According to DFT-r2SCAN, a sheet of W$_2$MoTe$_4$Se$_2$ has a mean nearest-neighbor separation of 2.640 Å, a thickness between the outermost atoms of 3.623 Å, a unit-cell edge length a of 3.477 Å, a unit-cell parameter b of 18.06 Å and an average nearest-neighbor distance around Te (CN = 3) of 2.722 Å.

At the PBE+D3(BJ) level, a sheet of 3R-MoSSe (1 layer) shows a cleavage energy of 0.57 J m⁻².

At the DFT-PBEsol level, rutile chromium dioxide(0 0 1) (5.8 Å film) shows a mean nearest-neighbor separation of 1.754 Å, a film thickness t from the outermost nuclear positions of 4.665 Å and a shortest interatomic contact of 1.722 Å.

According to PBE+D3, a neutral Li$_\text{Na}$ center in Na$_2$Li$_2$Ba$_3$SrH$_{12}$ (P$\bar{4}$m2, No. 115) (40-atom cell) has a calculated widest DOS gap near the Fermi level E$_F$ of 1.856 eV and a calculated energy of the lowest unoccupied state relative to the highest occupied state of 1.856 eV.